First-principles data

Within PET-OMat-S (machine-learned potential), FeCo2Zn intermetallic (P4/mmm, #123) is found to have a cell volume per atom of 12 A^3/atom.